O'3-NaNiO2 (C2/m) by r2SCAN+U and HSE06 => wavenumber of the most intense infrared band 551 cm⁻¹, intensity of the strongest IR band 914 km/mol, total IR intensity 1691 km/mol, ωLO,max 689 cm⁻¹
monoclinic Mg2SrBa3Si4O14 (Cm), temperature: 300 K by r2SCAN => phonon frequency at 50% of cumulative κ_lat (grain size 100 nm) 57 cm⁻¹, phonon frequency at 90% of cumulative κ_lat (grain size 100 nm) 457 cm⁻¹